Simulation summary

Q: What does r2SCAN with HSE06 band edges give for H substituting for O in trigonal YOF (remark: the carriers may be the host's own; a further charge may be stable; this method missed its lab check)?
A: The maximum stable charge state, q_max is 1 e and the lowest thermodynamically stable charge state is -1 e.

Task: estimate the r2SCAN result for cubic Al (Fm-3m, No. 225) (in tension along [100], other stresses relaxed) (remark: past the first instability in r2SCAN).
Answer: lateral strain ε_lat normal to the plane containing the load axis and [010] at 20% longitudinal tensile strain -3.6 %, lateral strain ε_lat normal to the plane containing the load axis and [010] at 22.5% longitudinal tensile strain -3.7 %, lateral strain ε_lat normal to the plane containing the load axis and [010] at 25% longitudinal tensile strain -3.9 %, lateral strain ε_lat normal to the plane containing the load axis and [010] at 27.5% longitudinal tensile strain -4.0 %, lateral strain ε_lat normal to the plane containing the load axis and [010] at 30% longitudinal tensile strain -4.2 % and lateral strain ε_lat normal to the plane containing the load axis and [010] at 32.5% longitudinal tensile strain -4.3 %